## CuPd2F6 in P-1, no. 2
r2SCAN meta-GGA results
density: 5.47 g/cm³
energy above competing phases: 22 meV/atom
cohesive energy: 3.46 eV/atom

## TaFe3 in I-42d, no. 122
r2SCAN meta-GGA results
volume: 13.1 Å³/atom

## K3Mn5Al3SbO18 in P1, no. 1
r2SCAN+rVV10 results
remark: the magnetic order is undecided
largest atomic moment: 3.19 μB
magnetisation: 0.23 T
lead of parallel spins over the best other order: -22 meV per magnetic atom

## MoCrRh5Pt in Amm2, no. 38
r2SCAN meta-GGA results
bulk modulus: 263 GPa

## Sc2Mn2CoGa in C2/m, no. 12
r2SCAN meta-GGA results
density: 5.63 g/cm³
energy above competing phases: 61 meV/atom
cohesive energy: 4.02 eV/atom
states at Fermi level: 0.60 per eV per atom

## PbYbSnTe3 in P3m1, no. 156
r2SCAN+rVV10 results
shear modulus: 27 GPa
Young's modulus: 67 GPa

## NiPtGeO5 in P-1, no. 2
r2SCAN+U results
density: 8.14 g/cm³
energy above competing phases: 51 meV/atom

## LuNbO3 in Pbca
r2SCAN meta-GGA results
magnetic moment: 0.00 μB/atom

## Cr4AlC3 in P6_3/mmc, no. 194
r2SCAN meta-GGA results
largest atomic moment: 1.73 μB
magnetisation: 0.00 T
size of the spin polarisation at Fermi level: 11 %
lead of parallel spins over the best other order: -46.1 meV per magnetic atom

## Co2FeNb3Te6 (0001) surface in P31m, no. 157
r2SCAN+rVV10 results
surface energy: 0.20 J/m2

## Mn2VO5 in C2/c, no. 15
r2SCAN+U results
largest altermagnetic splitting: 0.27 eV
mean altermagnetic splitting: 0.080 eV
lead of the best altermagnetic order over the best other: 4.3 meV per magnetic atom

## NiZrSe5 in Pmn2_1, no. 31
r2SCAN+rVV10 results
formation energy: -0.76 eV/atom

## Ca6Pt3Ge5P10 in P-1, no. 2
r2SCAN meta-GGA results
formation energy: -0.84 eV/atom

## rubidium ferrite in Pna2_1, no. 33
r2SCAN meta-GGA results
formation energy: -1.78 eV/atom

## ordered CuTe0.2S0.8 in I4/mmm, no. 139
r2SCAN+rVV10 results
formation energy: -0.09 eV/atom

## TiMo6Te6 in C2/m, no. 12
r2SCAN+rVV10 results
bulk modulus: 41 GPa

## Cu2MoO3 in P4mm, no. 99
r2SCAN meta-GGA results
formation energy: -1.33 eV/atom

## orthorhombic elemental iodine
diffusion Monte Carlo on cohesion (with LDA's fixed nodes) results
cohesive energy by diffusion Monte Carlo: 1.25 eV per atom
expt.: cohesive energy 1.11 eV per atom (298 K)

## AlSi5B23 in P1
derived from diffusion Monte Carlo on cohesion (with LDA's fixed nodes) and from the RPA on formation and cohesion (on r2SCAN's orbitals) results
shortfall of the RPA's cohesive energy: 0.38 eV per atom

## ScZrO2 in R-3m, no. 166
r2SCAN meta-GGA results
bulk modulus: 154 GPa

## HfV6Rh in P4/mmm, no. 123
r2SCAN meta-GGA results
formation energy: -0.08 eV/atom

## ZnFe2GeN4 in Pc, no. 7
r2SCAN meta-GGA results
calculated band gap: 0.88 eV

## TiPd2Zn (1 1 0) surface in Fm-3m, no. 225
DFT (PBEsol) results
work function: 4.51 eV

## Na11BiSn4O16 in P2, start: HSE06
G0W0@HSE06 results
least direct gap by G0W0 from HSE06: 3.50 eV
excess of the least direct gap over the band gap by G0W0 from HSE06: 0.09 eV